First-principles data

With HSE06 on r²SCAN geometries, we obtain for an extra Al atom in amorphous Y2O3 (Fermi level at mid-gap) (remark: not checked against measurements; a learned potential made the glass) a stable charge state q of 3 e.
With a mean-field microkinetic model on optB88-vdW//rev-vdW-DF2 (worse than guessing on published processes), we obtain for thermal ALD of RhAl on Al/Rh-terminated RhAl(110) from RhCp(CO)2, then Al(N(CH3)2)3, then H2 (doses: 10 Pa for 2 s then 100 Pa for 10 s then 100 Pa for 10 s, with 5 s purges) (remark: this model missed its lab check; the model has no sink for the precursor's carbon, so any that stays limits growth; self-limited growth, off the film's composition) a net Al growth per cycle at 300 °C of 1.6 atoms/nm² and a net Rh growth per cycle at 300 °C of 4.0 atoms/nm².
Calculations on P hopping between interstitial positions in nickel silicide (NiSi) (No. 62) (at the energy minimum P displaces one Ni atom and sits on its lattice site) with PBEsol on rescaled r²SCAN geometries (remark: not checked against measurements; reaching this path from the most stable site may cost more) yield a classical migration barrier in the [010] direction (no zero-point correction) of 1.40 eV and an activation energy for migration parallel to [010] including r2SCAN zero-point energy of 1.39 eV.
Calculations on an O atom (bonded to 3 In and 1 Zn; 3.88 Å from the defect) at an O vacancy (charge 0; the missing O was bonded to 2 In and 2 Zn; nearest metals Zn at 1.5 Å, In at 1.9 Å, In at 2.4 Å, Zn at 2.6 Å and Zn at 3.0 Å) in amorphous indium-zinc oxide (1:3 In:Zn) with DFT (r2SCAN) (remark: not checked against measurements; a learned potential made the glass; it may ionize in a larger cell; includes a lasting rearrangement of the glass; with the core hole its sign may differ) yield an initial-state O 1s core-level binding energy shift relative to the O average in the defect-free film of -0.51 eV and a change in the atom's initial-state O 1s binding energy on introducing the defect of -0.14 eV.